DFT results

Q: What does HISS give for SnGe8C (space group Cm)?
A: The N(E) within ~0.4 eV of EF is 0.050 states/eV per atom.

Q: What does HSE06 give for the (110) CoCu3Al4 surface (space group P4/mmm) (4.1 Å film) (remark: doubtful)?
A: The spin polarization near the Fermi level is -14.27 %.

Q: What does SevenNet-l3i5 (machine-learned potential) give for neutral W on the Ta site (W(Ta)) (site 2 of 2) in Ta2WMoN4 (space group P3m1) (32-atom cell, from the pure elements)?
A: The formation enthalpy is 1.70 eV.

Q: What does r²SCAN give for the (10-10) MgSc2Pd3 surface (space group P-3m1) (4.0 Å film)?
A: The N(E) within ~0.2 eV of EF is 0.545 states/eV per atom.

Task: estimate the PBEsol result for the (001) surface of Ce2Br5 (space group P21/m) (13.4 Å film).
Answer: magnetization M 0.43 μB per atom

Q: What does GAM give for NbCo (space group Pnma)?
A: The N(E) within ~0.2 eV of EF is 0.855 states/eV per atom.

Task: estimate the PBEsol result for Sr substituting for Mg in MgMoN2 (space group P63/mmc) (1 in 8).
Answer: computed widest band gap in the vicinity of the Fermi level 0.615 eV and computed ε(lowest unoccupied) − ε(highest occupied) 0.615 eV

Q: What does HSE06 give for a Mg-on-Al substitution (Mg(Al)) (site 5 of 7) in Al7As6Sb (space group Cm) (1 in 21)?
A: The computed widest band gap in the vicinity of the Fermi level is 1.507 eV and the computed ε(lowest unoccupied) − ε(highest occupied) is 0.000 eV.